crystal & space group & system & method & remark & result \\
\hline
initially clean Al(100) with 6.3 Cl atoms added per nm² & - & recoil ejection of AlCl2 from the surface, kick along the outward normal to the group AlCl2 as a whole, which has 2 Al-Cl bonds to the surface and whose Al lies 1.81 Å below the highest atom, 1.27 nm² cell at 0 K & r²SCAN & this method missed its lab check on differences between elements' cohesive energies & ΔE for removal of neutral AlCl$_{2}$ to infinity (all atoms frozen) 3.13 eV \\
interstitial metal atom, Fe, in a-SiN:H with hydrogen concentration of 20 at.% & - & charge state 0, ground-state site in each structural model, averaged over models & PBEsol on r²SCAN geometries & not checked against measurements; the glass is a bond-switching model; the glass settled further in some cells; the guest binds to a flaw of the glass in some cells; this method may prefer other sites & E$_{sol}$ (ref. bulk Fe) 1.95 eV; solution energy relative to a free Fe atom -3.71 eV \\
zinc-blende GaAs & F$\bar{4}$3m, No. 216 & Cr-on-Ga substitution, charge -1, spin 2, about Cs symmetry, nucleus: Cr with 4 As at 2.48 to 2.51 Å, part of the defect and with the most spin & r²SCAN on HSE06 geometries & - & N↑ − N↓ in the atom's Voronoi cell 3.851 electrons \\
reaction Zr(C2H4)Cp2Cl* → ZrCp2Cl* + C2H4* on Al-terminated D023-ZrAl3(110) & - & - & harmonic transition-state theory on RPBE//rev-vdW-DF2 & a lower path, on which other bonds change too, may exist; the barrier may be far too high, as the path may not begin at the reactant's lowest pose & log10 k$_{f}$(200 °C) in s⁻¹ 2.9; log10 k$_{f}$(300 °C) in s⁻¹ 4.5; log10 k$_{f}$(400 °C) in s⁻¹ 5.7; log10 of the reverse rate constant in s⁻¹ at 300 °C, per site at unit coverages -0.2 \\
Ge(100)-(2×1) with one OH and one H coadsorbed on each dimer in a non-alternating arrangement along the row & - & C atom (in C2H6Ga; bonded to 3 H and Ga; one of 2 alike) of the adsorbed product of the step O-H* + GaMe3 → O-GaMe2* + CH4, coverage 0.78 × 10¹⁴ cm⁻² & PBEsol ΔSCF on r²SCAN+rVV10 geometries & not checked against measurements; the product may have lower forms & C 1s XPS chemical shift vs. gas-phase Ga(CH3)3 (C bonded to 3 H and Ga) -1.27 eV \\
NiCl$_{2}$(10$\bar{1}$4) carrying one additional NiCl$_{2}$ formula unit & - & reaction Ni(OCH3)* + Cl* → NiCl(OCH3)(g) at the added Ni atom (originally bonded to 4 Cl), 1.44 nm² slab cell & RPBE//r²SCAN+rVV10 & not checked against measurements; its electronic state is in doubt & energy change on desorption of the etch product 0.20 eV \\
otherwise clean Si(001)-2×1 with rebonded SB steps & - & reaction Br* + H* → HBr(g) (recombinative desorption) at the two atoms of the upper terrace's last dimer (Si-Br and Si-H), 4.73 nm² cell & rev-vdW-DF2//r²SCAN+rVV10 & r2SCAN+rVV10 missed its lab check on barriers; a lower path may exist; no saddle was found; other bonds change too; the steps were kept buckled, though a level form with spins is lower in some methods & activation energy 2.62 eV \\
aqueous-phase Si–H scission of SiH$_{2}$(OH)-H by the OH⁻ ion & - & 3 additional explicit water molecules, 1 M etchant, associative mechanism & DLPNO-CCSD(T)/CBS//B3LYP-D4 plus ωB97M-V/SMD solvation & this method missed its lab check & Gibbs energy of activation at 25 °C taken as the largest increase from the reactants or any preceding minimum 65.4 kJ mol⁻¹; common logarithm of the transition-state theory (TST) rate per bond per second in 1 molar etchant at 25 °C 1.3 \\
amorphous indium gallium zinc oxide with an atomic ratio of In:Ga:Zn = 2:3:1 & - & O atom (bonded to 2 In and 1 Ga; 3.51 Å from the defect) at interstitial H (charge -1; as a hydroxyl; nearest metals Ga at 2.5 Å, In at 2.6 Å, In at 2.7 Å, In at 3.0 Å and In at 3.2 Å) & HSE06 on r²SCAN geometries & such values missed their lab check; a learned potential made the glass; it may ionize in a larger cell; metals trap two of the electrons, and in HSE06 such forms are almost never as stable as charge +1 & C_Q (e²qQ/h) of ¹⁷O 5.62 MHz \\
gaseous InMe2(NHtBu) & - & name: (tert-butylamido)dimethylindium & G0W0@ωB97X-D3(BJ)//ωB97X-D3(BJ) & - & E$_{B}$ of occupied level 1 (numbered from the HOMO, degenerate levels grouped) 8.1 eV \\
low-density a-InGaZnO$_{4}$ model with ρ = 5.53 g·cm⁻³ & - & Ga atom (bonded to 4 O; to 5 O without the defect; 2.42 Å from the defect) at an O vacancy (charge 0; the missing O was bonded to 2 In and 2 Ga; nearest metals Ga at 1.8 Å, In at 1.9 Å, Ga at 2.4 Å, In at 2.6 Å and Ga at 3.4 Å) & r²SCAN & not checked against measurements; a learned potential made the glass; with the core hole its sign may differ & initial-state Ga 1s core-level shift (CLS) from the mean Ga binding energy in the defect-free film 0.62 eV; initial-state gallium 1s core-electron binding energy minus that of the same atom without the defect 0.25 eV \\
reaction IrCp(CO)2* → Ir(cyclo[CCHCHCHCH])(CO)2* + H* on Ir(111) precovered with 5.6 NH per nm² & - & slab cell with a surface area of 1.61 nm² & harmonic transition-state theory on rev-vdW-DF2 & this method missed its lab check on clean surfaces' barriers; the layer has a lower arrangement that the search missed; counts from the reactant's rearranged layer; the top may be too high, as its layer is in a higher form than the reactant's; the search may have missed a lower arrangement of the layer; may be too fast, as any rise to the separated fragments isn't counted & log10 of the reactive sticking coefficient at 300 °C, neglecting site blocking by the layer 0.0 \\
Al vacancy near the Si$_{3}$N$_{4}$/polar-Al$_{0.25}$Ga$_{0.75}$N interfaces & - & 5.8 Å into the Al$_{0.25}$Ga$_{0.75}$N from interface 1, the metal face, (0001), of Al$_{0.25}$Ga$_{0.75}$N against Si$_{3}$N$_{4}$, site bonded to 4 N & TASK & one site in one model; a metastable level in HSE06; a broken-symmetry spin state; the same calculation in HSE06 missed its lab check & defect transition level (+1/0) above E$_{V}$ of Al$_{0.25}$Ga$_{0.75}$N 0.24 eV \\
gas-phase dissociative ionization e⁻ + MnCp(CO)(PF3) → MnCp(PF3) + CO⁺ + 2 e⁻ & - & - & r²SCAN-D4//ωB97X-D3(BJ) & not checked against measurements; a ground state's spin is unsure & thermochemical threshold at 0 K 15.62 eV \\
near-interface V_As plus F for Al$_{2}$O$_{3}$ on Ga-terminated GaAs(001) & - & 1.7 Å into the GaAs from interface 1, its upper cation-terminated (001) face against Al$_{2}$O$_{3}$ & HSE & one site in one model & net spin polarization N↑ − N↓ in charge state +1 1 μB; closest-neighbor bond length of the F atom, to Ga, charge state +1 1.949 Å; partial charge of the fluorine atom from intrinsic atomic orbitals, charge state +1 -0.49 e; largest atomic Hirshfeld spin population, on Ga, charge state +1 0.50 μB \\
Pt_Ni defect 1.6 Å beneath the Ni/Si-terminated (010) surface of NiSi & - & axes chosen so that b < a < c & BEEF-vdW on rescaled rev-vdW-DF2 geometries & the same calculation in rev-vdW-DF2 missed its lab check on pure metals & incorporation energy of Pt in place of Ni with respect to crystalline Pt and ferromagnetic crystalline Ni -0.17 eV; segregation energy relative to the equivalent site 5.0 Å below the surface (negative if this site is favored) -0.04 eV \\
an extra Co atom in amorphous WO3 & - & charge +3, mean over cells & HSE06 on r²SCAN geometries & not checked against measurements; a learned potential made the glass; a saddle is unconfirmed; a lower path may be missing & diffusion barrier for 10 Å of travel starting at the global-minimum site 2.80 eV \\
oxygen vacancy in amorphous In–Ga–Zn–O (In:Ga:Zn = 1:3:2) & - & - & HSE06 (relaxed in HSE06) & a learned potential made the glass; not checked against measurements & std. dev. over sites of the lowest single-hop barrier for the vacancy to move, charge +2 0.31 eV \\
homogeneous gas reaction in which TaH$_{3}$Br$_{2}$ and BH$_{3}$ swap ligands to yield TaH$_{4}$Br and BH$_{2}$Br & - & - & collision-limit rate theory on PW6B95-D3(BJ)//ωB97X-D3(BJ) & not checked against measurements; no saddle was found, and the real rate may be far lower; the pair may be trapped as a complex & log10 k$_{∞}$ at 100 °C (upper limit, k$_{∞}$ in cm³ molecule⁻¹ s⁻¹) -24.9; log10 k$_{∞}$ at 200 °C (upper limit, k$_{∞}$ in cm³ molecule⁻¹ s⁻¹) -21.3; log10 k$_{∞}$ at 300 °C (upper limit, k$_{∞}$ in cm³ molecule⁻¹ s⁻¹) -19.0; log10 k$_{∞}$ at 400 °C (upper limit, k$_{∞}$ in cm³ molecule⁻¹ s⁻¹) -17.4 \\
the reaction acac* + NH3* → Hacac* + NH2* on Rh(100) & - & Hacac: acetylacetone (enol), acac: acetylacetonate & optB88-vdW//rev-vdW-DF2 & not checked against measurements & energy change of the surface reaction, each species adsorbed on its own -0.16 eV \\
added Ge atom in a-TiO$_{2}$ & - & in charge state +4, mean value across supercells & DD-PBE0 on r²SCAN geometries & not checked against measurements; a learned potential made the glass; a lower path may be missing & diffusion barrier for 10 Å of travel starting at the global-minimum site 2.85 eV \\
dissociation of adsorbed SiH$_{2}$I$_{2}$ into SiH$_{2}$I* and I* on the Ru/Si-terminated (110) surface of CsCl-type RuSi at an I precoverage of 5.1 nm⁻² & - & slab cell with a surface area of 0.97 nm² & r²SCAN+rVV10//rev-vdW-DF2 & the same calculation in rev-vdW-DF2 missed its lab check on clean surfaces' barriers; the barrier may be too low, as DFT didn't follow the whole path & transition-state energy relative to the adsorbed reactant 0.83 eV; E$_{a}$,rev (from separately adsorbed products) 1.17 eV; apparent activation barrier, referenced to the gas-phase reactant 0.25 eV \\
Si3 Ti5 & P6$_{3}$/mcm, No. 193 & interstitial C atom, CH$_{4}$ and H$_{2}$ partial pressures of 1 bar each, compound formation neglected & RPBE on rescaled r²SCAN geometries & not checked against measurements; beyond the dilute limit, so only a formal value & base-10 logarithm of the solid solubility of carbon at 100 °C in atoms per matrix atom 14.5; base-10 logarithm of the solid solubility of carbon at 400 °C in atoms per matrix atom 10.0; base-10 logarithm of the solid solubility of carbon at 800 °C in atoms per matrix atom 8.2 \\
Mo(110) with one threefold-site O atom per two top-layer Mo atoms (2×1 periodicity) & - & O atom (in C12H10Co2O6; bonded to C; one of 5 alike) of reacted dicobalt hexacarbonyl tert-butylacetylene (rearranged), coverage 0.55 × 10¹⁴ cm⁻² & RPBE ΔSCF on r²SCAN+rVV10 geometries & not checked against measurements; other products may be lower & ΔE$_{B}$(O 1s) + Φ(adsorbate-free surface), relative to gaseous Co2(CO)6(HC≡CtBu), O bonded to C -2.01 eV \\